DFT results

InAlO$_{3}$, (100) film, about 10 Å thick (on the ordered crystal's own axes), with Se for the outermost O | LDA | electron affinity χ 4.8 eV